Simulation summary

compound & symmetry & functional & calculated onset above band gap [eV] & onset of direct absorption at 10 per μm [eV] & direct absorption at 589 nm [per μm] & efficiency of an ideal solar cell 0.5 μm thick by direct absorption [%] \\
\hline
tetragonal ZnCdSi₂As₄ & #82 & r2SCAN shifted to the HSE06 gap & 0.14 & 2.55 & 2.9 & 24.5 \\
rhombohedral UPbCa₂S₆ & #146 & r2SCAN+rVV10 shifted to the HSE06 gap & 0.31 & 2.19 & 7.9 & 21.9 \\
monoclinic SnPa₂S₆ & #15 & r2SCAN+rVV10 shifted to the HSE06 gap & 0.09 & 2.47 & 0.00 & 16.2 \\
monoclinic AlAgSeS & #9 & r2SCAN shifted to the HSE06 gap & 0.18 & 4.14 & 0.00 & 6.5 \\
Cs2Se3 & Cmc21 & r2SCAN+rVV10 shifted to the HSE06 gap & 0.12 & 2.48 & 5.8 & 25.0 \\
triclinic C₁₆H₁₁AgF₂N₃O₂P & #2 & r2SCAN+rVV10 shifted to the HSE06 gap & 0.02 & 2.85 & 0.00 & 8.1 \\
orthorhombic UAgCsSe₃ & #63 & r2SCAN+rVV10 shifted to the HSE06 gap & 0.34 & 2.57 & 0.028 & 14.7 \\
tetragonal Ir₄La₉RbO₂₄ & #87 & r2SCAN shifted to the HSE06 gap & 0.16 & 1.59 & 4.1 & 26.9 \\